First-principles data

| Crystal | System | Theory | Remark | Quadrupole coupling C_Q of ¹⁷O [MHz] |
|---|---|---|---|---|
| a-InZnO (In:Zn = 2:1) | O atom (bonded to 4 In and 1 Zn; to 3 In and 1 Zn without the defect; 2.90 Å from the defect) at an O vacancy with one H 3.8 Å away (charge -1; as H on metal; the missing O was bonded to 3 In and 1 Zn; the metals nearest to the vacant site are Zn at 1.8 Å, In at 1.8 Å, In at 2.2 Å, Zn at 2.9 Å and In at 3.2 Å) | HSE06 on r²SCAN geometries | such values missed their lab check; a learned potential made the glass; it may ionize in a larger cell; metals trap two of the electrons, and in HSE06 such forms are almost never as stable as charge +1 | -1.99 |